| formula | space group | case | functional | result |
|---|---|---|---|---|
| Co9ZnGa2 | P4/mmm, tetragonal | -1.5% biaxial strain in the (001) plane | TM | largest local spin magnetic moment μ_spin 1.606 μB |
| La2AgAuSn4 | Amm2 | on the lattice of La2AgAuGa4 | r2SCAN+rVV10+SOC | calculated energy gap 0.00 eV |